First-principles data

Al3In9P2Sb10 (space group Cm) was studied in PBEsol, where its heat of formation equals -0.09 eV atom⁻¹.
Within PET-OMAD-S (machine-learned potential), Ba on the Sc site in AlB2-type ScB2 (on 1 of 8 sublattice sites) is found to have a substitutional energy of 6.93 eV.
The (10-10) facet of Zr3IrGa5 (space group P-62m, hexagonal) (5.7 Å slab) was studied in HSE06, where its workfunction equals 3.75 eV.
Within LDA, the (11-20) surface of MgCd3ZnTe5 (space group R3m) (6.8 Å film) (remark: doubtful: it includes the strain energy of another functional's geometry) is found to have a surface energy σ of 0.43 J/m^2.
Within r2SCAN, Zr2VCo3 (space group P63/mmc, hexagonal) is found to have a unit-cell edge length a of 5.073 angstrom, a lattice constant c of 7.590 angstrom, a density ρ of 8.054 g cm⁻³, an average nearest-neighbor distance ⟨dNN⟩ of 2.525 angstrom and a shortest interatomic contact of 2.409 angstrom.
Within HSEsol, the (001) facet of HfB (space group Cmcm, orthorhombic) (11.2 Å slab) is found to have a DOS near EF (about ±0.2 eV) of 0.394 states/eV per atom.
Within OFR2, ZrTiSi4 (space group P-1) (remark: doubtful: it includes the strain energy of another functional's geometry) is found to have a heat of formation of -0.56 eV atom⁻¹.
Within AM05, a neutral O vacancy (site 1 of 2) in BaSnO3 (space group P4/mmm) (under -3% of biaxial strain in the (001) plane, 30-atom cell, from the pure elements) is found to have an E_f of 3.19 eV.
The (11-20) facet of Cr2GaC (space group R-3m, rhombohedral) (4.3 Å slab) was studied in r2SCAN, where its magnetic moment per atom equals 0.84 Bohr magnetons per atom.
Within HSE12s, a neutral Si-on-Al antisite defect in a sheet of AlPSiS (48-atom host supercell) (remark: doubtful) is found to have a total spin magnetic moment of the cell of 1 μB.
The (110) surface of MgSc3Pd2 (space group P4/mmm) (7.1 Å film) was studied in HSE06, where its calculated bandgap energy equals 0.00 eV.
Within HISS, the (110) surface of Ba5AuAg4 (space group P4/mmm) (5.6 Å film) is found to have a workfunction of 2.17 eV.